Calculated properties

- Mg₂SiS₄ (Fd-3m): HSE06 calculated electronic band gap 2.2 eV
- WSe₂ grown at 800 °C (anion share 0.3) with Nb at a doping level of 10^20.56 cm⁻³: HSE06 defect energies with mass action common logarithm of the number of holes per cubic centimeter 20.56, chemical potential excess over saturation -0.132 eV
- aluminum-doped GeO₂ with a dopant concentration of 10^18.3 cm⁻³, grown at 700 °C with anion share 0.9 and a hydrogen partial pressure of 10^−0.5 bar: VASP (PBEsol with hybrid band edges) (remark: hydrogen from H2 or its compound with the anion, whichever gives it the lower chemical potential) acceptor ionisation energy 0.313 eV
- C15 HfW₂: r²SCAN ΔHf -0.2 eV/atom
- LaNiSi (P4/nmm), non-spin-polarized: r2SCAN+rVV10 ΔHf -0.7 eV/atom
- Y₂Ru₂Al (Cmmm): r²SCAN density 6.40 g/cm3, energy relative to the most stable decomposition products 175 meV atom⁻¹, atomisation energy per atom 5.22 eV/atom, density of states at the Fermi level 0.67 per eV per atom
- NaAlTi₂O₆ (P-3): r²SCAN net spin moment 0.0 μ_B/atom
- Pd9Tl2Pb (P4/mmm): r²SCAN density 13.06 g/cm3, energy relative to the most stable decomposition products 26 meV atom⁻¹, atomisation energy per atom 3.90 eV/atom, density of states at the Fermi level 0.74 per eV per atom
- Rh₂Sb (Pnma): r²SCAN ΔHf -0.4 eV/atom
- Sr3Sc2Ge3O12 (Ia-3d): r²SCAN average volume per atom 13 A^3/atom
- Mg₂In (Cmcm), (310) face: r²SCAN surface energy per unit area 0.6 J m-2
- SnSe, doped with 10^18.63 cm⁻³ Na and 10^19.4 cm⁻³ Pb, grown at 290 °C with anion share 1: HSE (33% exact exchange) acceptor ionisation energy 0.00300 eV